We ran HSE12 on the (100) surface of BaGaAlTe4 (space group P4/nbm) (16.8 Å film) and found that its electron affinity is 3.8 eV. When Al4Ni2PtIr (space group #107) is calculated with OFR2 (remark: doubtful: it includes the strain energy of another functional's geometry), the ΔEf is -0.8 eV per atom. When a Mo substitutional on vanadium in AlV3Nb2 (space group #166) (1 in 12) is calculated with PBEsol, the density of states N(E) averaged over approximately EF ± 0.4 eV is 1.011 states/eV per atom. We ran r2SCAN+rVV10 on MnRbFrF6 (space group #216) and found that its highest spin moment of any atom is 2.566 Bohr magnetons. We ran HSE06 on RhKSe2(10-10) surface (space group #164) (9.9 Å film) and found that its theoretical band gap is 1.2 eV. We ran rVV10 on a sheet of NiFe2Te2 (space group #72) (2 layers) and found that its magnetic moment is 1.0 μB per atom. We ran MS-PBEl on a neutral In vacancy (site 5 of 7) in In7GaP7Sb (space group Cm) (32-atom cell) (remark: doubtful: the moment doesn't fit the electron count, so bands are partly filled on this k-mesh) and found that its net μ_spin per cell is 1.998 Bohr magnetons and its highest spin moment of any atom is 0.272 Bohr magnetons. When a neutral Ge vacancy defect in a sheet of Ge2PtS2Te2 (35-atom cell) is calculated with PBEsol, the vacuum work function is 5.5 eV. When AgCuPd3Sr (space group #194) is calculated with PBEsol, the density of states N(E) averaged over approximately EF ± 0.4 eV is 0.442 states/eV per atom and the energy of mixing ΔE_mix (reference states: SrPd3Cu2 and SrPd3Ag2, both in space group P6/mmm) is 27.20 meV/atom. When a Zn substitutional on Al in Al2Ru3Nb (space group #123) (1 in 8) is calculated with r2SCAN (remark: doubtful), the energy of substitution is 1.6 eV. We ran PBEsol on Zn5Mg3S5Se3 (space group #156) and found that its theoretical largest gap near EF is 1.455 eV and its theoretical energy separation between the highest filled and lowest empty states is 1.455 eV. We ran r2SCAN+D3(BJ)-ATM on PtK2Sb2(0 1 0) surface (space group #63) (14.5 Å film) and found that its surface energy is 0.3 J/m2.